Computed values

ωB97M-V//PBE0-D3(BJ) run on gas-phase reaction La(iPr)3 → La(iPr)2 + iPr (remark: not checked against measurements) finished: bond dissociation energy at 298 K (as an enthalpy) = 257.9 kJ/mol, Gibbs free energy of reaction at 298 K and 1 bar = 201 kJ/mol, Gibbs free energy of reaction at 500 K and 1 bar = 160 kJ/mol, Gibbs free energy of reaction at 700 K and 1 bar = 121 kJ/mol
RPBE on r2SCAN+rVV10 geometries run on short-circuited Ru(0001)/Pca2_1-Hf0.5Zr0.5O2(111)/Ru(0001) heterostructure, 6 cation planes thick, ordered alloy, hcp Ru strained to fit the film, abrupt single-domain model, polarization counted from cubic fluorite, with 1/4 O added for each outermost cation at its top interface, polarized toward the top interface (remark: not checked against measurements) finished: E_z in the film (+z along the out-of-plane polarization) = 0.9 MV/cm
optB88-vdW//rev-vdW-DF2 run on elementary step CH2CH* + * → C2H2* + H* on NiSi2(111) with Si termination (remark: not checked against measurements) finished: reaction energy with each species adsorbed separately = 0.42 eV
LAK on r2SCAN geometries run on In-Ga-Zn oxide (amorphous, 3:2:1 metal atomic ratio), In atom (bonded to 4 O; to 5 O without the defect; 2.63 Å from the defect) at an O vacancy (charge 0; the missing O was bonded to 2 In, 1 Ga and 1 Zn; nearest metals Zn at 1.7 Å, Ga at 1.7 Å, In at 2.6 Å, In at 3.0 Å and In at 3.7 Å) (remark: such values missed their lab check, which had only other elements; a learned potential made the glass) finished: ¹¹⁵In nuclear quadrupole coupling constant (C_Q) = -377 MHz